Q: What does r²SCAN give for Li$_2$Ca$_4$Si$_4$O$_{13}$ (space group P$\bar{1}$)?
A: The VB1–VB2 splitting is 0.00 eV.

Q: What does r2SCAN with spin–orbit coupling give for Na$_2$Rh$_2$GeSe$_6$ (space group C2/m)?
A: The hole-band spin splitting is 0.00 meV, the coefficient α of the SOC-induced valence-band spin splitting is 0.00 eV Å, the CB spin splitting is 0.00 meV and the spin-splitting coefficient α for conduction electrons is 0.00 eV Å.

Q: What does r²SCAN give for Sc$_4$NiAu$_2$Zn (space group R$\bar{3}$m)?
A: The reflection dip wavelength λ$_{dip}$ is 400 nm and the reflectance at the dip minimum is 33 %.

Task: estimate the r²SCAN result for Ba$_2$MgReN$_4$ (space group P2$_1$/m).
Answer: CIE 1976 lightness 46, redness (a*) -2, CIE b* -8 and CIE 1976 a,b chroma 9

Task: estimate the r²SCAN result for CdO (cadmium monoxide) (space group Pm$\bar{3}$n).
Answer: ΔH$_f$ -1.09 eV per atom
As measured, CdO (Fm-3m) has a formation enthalpy of -259.4 kJ/mol (298 K).

Q: What does r²SCAN give for Ca2Pd4AlGe3 (space group P-4m2)?
A: The CIE 1976 lightness is 86, the redness (a*) is -5, the CIE b* is 12 and the CIE 1976 a,b chroma is 13.

Task: estimate the r²SCAN result for ordered Ta$_{0.25}$Nb$_{0.75}$W (space group Pmmm).
Answer: plasma energy ħω_p 7.62 eV, root mean square (RMS) electron velocity on the Fermi surface 7.55 ×10⁵ m/s, ρ$_0$ × λ 7.15 ×10⁻¹⁶ Ω m², minimum plasma frequency 7.00 eV, largest principal value of ω$_p$ 8.08 eV and product of bulk resistivity and mean free path (ρ$_{0λ}$) along the optimal axis 6.32 ×10⁻¹⁶ Ω m²

Q: What does r2SCAN+rVV10 give for CsAg3VS4 (space group P-43m)?
A: The computed bandgap energy is 0.00 eV.

Q: What does r²SCAN give for In$_2$P$_2$O$_7$ (space group P2$_1$/c)?
A: The n(O 2p) per atom summed over filled states is 5.0 and the VBM-referenced center of mass of the occupied O 2p partial DOS is -3.68 eV.

Task: estimate the r²SCAN result for Mo$_3$FePtN (space group P2$_1$3) (remark: metallic, and in good metals electrons carry most of the heat).
Answer: K/G 2.52, v$_l$ 6.02 km/s, transverse sound velocity 3.07 km/s, Debye sound velocity v$_D$ 3.44 km/s, Debye temperature 435 K and κ$_{min}$ 1.2 W/mK

Q: What does r²SCAN give for Ni$_3$AuBi$_8$ (space group R$\bar{3}$)?
A: The bulk resistivity times mean free path along the axis where the product is largest is 20.7 ×10⁻¹⁶ Ω m².

Task: estimate the r2SCAN+rVV10 result for C$_3$H$_8$ON$_2$ (space group Fdd2).
Answer: D$_{calc}$ 1.24 g/cm^3